Computed values

formula & system & theory & remark & E(+1/0) − E$_{V}$ in terms of the 4H-SiC valence band edge [eV] \\
\hline
P on Si's site near the interface of SiO2 on the polar faces of 4H-SiC & 2.3 Å into the amorphous SiO2 from interface 2, the C face, (000-1), of 4H-SiC against SiO2, at a site bonded to 1 C + 3 O & HISS & one site in one model; one charge is only metastable; its depth differs with its charge; the same calculation in HSE06 missed its lab check & 4.50 \\